Computed values

Formula  Space group  Method  Inverse screening radius [Å⁻¹]
CuYBaS3  Cmcm  a fit to the RPA's screening (on r2SCAN's bands)  1.30
wurtzite-stannite HgCu2SiS4  -  a fit to the RPA's screening (on r2SCAN's bands)  1.29
Ti3Mg2O8  P31c  a fit to the RPA's screening (on r2SCAN's bands)  1.40
ZrCuCsS3  Cmcm  a fit to the RPA's screening (on r2SCAN's bands)  1.26
CdMg2Te3  Cc  a fit to the RPA's screening (on r2SCAN's bands)  1.10
zinc chromate(VI)  Cmcm  a fit to the RPA's screening (on r2SCAN's bands)  1.39
ZrCuNaSe3  Pnma  a fit to the RPA's screening (on r2SCAN's bands)  1.21
half-Heusler LiMgBi  F-43m  a fit to the RPA's screening (on r2SCAN's bands)  1.05
BaCu2O2  I41/amd  a fit to the RPA's screening (on r2SCAN's bands)  1.32
Mg3SeS2  P-3m1  a fit to the RPA's screening (on r2SCAN's bands)  1.26
AgIn5Te8  P-42m  a fit to the RPA's screening (on r2SCAN's bands)  1.12
WZn3N4  Pmn21  a fit to the RPA's screening (on r2SCAN's bands)  1.40
TaBi3O7  P-1  a fit to the RPA's screening (on r2SCAN's bands)  1.30
monoclinic gallium sesquioxide  -  a fit to the RPA's screening (on r2SCAN's bands)  1.46
AlInZn3O6  R3m  a fit to the RPA's screening (on r2SCAN's bands)  1.42
RhLaS3  Pnma  a fit to the RPA's screening (on r2SCAN's bands)  1.37
ZnSnNb2O8  C2/c  a fit to the RPA's screening (on r2SCAN's bands)  1.43
germanium-I  -  a fit to the RPA's screening (on r2SCAN's bands)  1.21
fergusonite LuNbO4  C2/c  a fit to the RPA's screening (on r2SCAN's bands)  1.49
Cd2TeSe  P-4m2  a fit to the RPA's screening (on r2SCAN's bands)  1.15
thallous tungstate  C2  a fit to the RPA's screening (on r2SCAN's bands)  1.26
Bi2CaTe4  R-3m  a fit to the RPA's screening (on r2SCAN's bands)  1.15
SnIn2ZnO6  R3  a fit to the RPA's screening (on r2SCAN's bands)  1.44
CdMg2O3  P-3m1  a fit to the RPA's screening (on r2SCAN's bands)  1.45